Computed values

crystal	symmetry	case	theory	result
Ga2Mg6Ca3Sr	R3m, no. 160	-	LDA	average volume per atom 24.7 Å³ per atom
Al4N3P	P3m1, no. 156	-	MACE-MPA-0 (machine-learned potential)	GH 73.36 GPa; polycrystalline Young's modulus (Hill) 188.9 GPa; elastic constant C11 236.9 GPa; elastic constant C12 94.77 GPa; elastic constant C13 99.02 GPa; elastic constant C33 279.1 GPa
GaRhCaSr	R3m, no. 160	-	HSE06	calculated E_gap 0.00 eV
Nb2Ba2O7	C2/m, no. 12	-3% axial strain in the [010] direction	r2SCAN	calculated Eg (direct) 4.819 eV